Simulation summary

When bcc W (100) on top of KAlF4 (001) is calculated with r2SCAN+rVV10 (remark: this method failed a lab check: work of separation), the work of separation is 0.188 J/m².
We ran r2SCAN+rVV10 on R-3m CaCN2(01-12) on P63/mmc InSe(0001) and found that its work of separation is 0.321 J/m², its shortest distance across is 3.22 Å and its interface dipole is -0.145 eV.
When P-3m1 ZrSe2(0001) on Pmc21 AlGaN2(110) [wurtzite (10-10)] is calculated with r2SCAN+rVV10, the work of separation is 0.490 J/m², the shortest distance across is 2.62 Å and the interface dipole is 0.0934 eV.
When Pmmn Cu3Al(001) on R-3c IrF3(0001) is calculated with r2SCAN+rVV10 (remark: this method failed a lab check: work of separation), the work of separation is 2.89 J/m².
We ran r2SCAN+rVV10 on Li2CN2 (101) on top of hexagonal MoTe2 (0001) and found that its work of separation is 0.258 J/m², its shortest distance across is 3.03 Å and its interface dipole is -0.232 eV.
We ran r2SCAN+rVV10 on P63mc GaN(10-10) on Fm-3m BaS(100) and found that its work of separation is 0.729 J/m², its shortest distance across is 2.42 Å and its interface dipole is 1.66 eV.
We ran r2SCAN+rVV10 on PdCu3 (110) on top of NiSb2 (010) and found that its work of separation is 2.62 J/m², its shortest distance across is 2.49 Å and its contact potential is -0.207 eV.
When rock salt-structured NaF (001) with a W (110) overlayer is calculated with r2SCAN+rVV10 (remark: this method failed a lab check: a work of adhesion's change between two substrates), the work of separation is 0.450 J/m², the work of adhesion (at most twice the metal's surface energy) is 0.453 J/m² and the contact angle is 152 degrees.
We ran r2SCAN+rVV10 on Ba4As2O (001) on top of CsCuO (100) and found that its work of separation is 0.577 J/m², its shortest distance across is 2.38 Å and its interface dipole is 1.15 eV.
We ran r2SCAN+rVV10 on AlB2 (10-12) on top of TaTe4 (100) and found that its work of separation is 0.946 J/m², its shortest distance across is 2.57 Å and its contact potential is -1.07 eV.
When CaSnF6 (01-12) on top of InGa3N4 (010) [wurtzite (11-20)] is calculated with r2SCAN+rVV10, the work of separation is 1.60 J/m², the shortest distance across is 1.94 Å and the interface dipole is 0.354 eV.
We ran r2SCAN+rVV10 on SnNb2O6 (100) on top of WSe2 (0001) and found that its work of separation is 0.213 J/m², its shortest distance across is 3.52 Å and its interface dipole is -0.00666 eV.
When Sr3GeO (001) on top of MgWO4 (110), fit 2 is calculated with r2SCAN+rVV10, the work of separation is 1.25 J/m², the shortest distance across is 2.38 Å and the interface dipole is -2.81 eV.
When SrMg2Bi2 (0001) on top of SnO2 (101), fit 3 is calculated with r2SCAN+rVV10, the work of separation is 1.47 J/m², the shortest distance across is 1.92 Å and the interface dipole is -1.85 eV.
When Co2FeAl (110) on top of ZrGe2 (010) is calculated with r2SCAN+rVV10, the work of separation is 3.42 J/m², the shortest distance across is 2.27 Å and the contact potential is 0.569 eV.
We ran r2SCAN+rVV10 on CaZn2As2 (0001) on top of rhombohedral Al2O3 (0001) and found that its work of separation is 1.06 J/m², its shortest distance across is 2.05 Å and its interface dipole is 0.290 eV.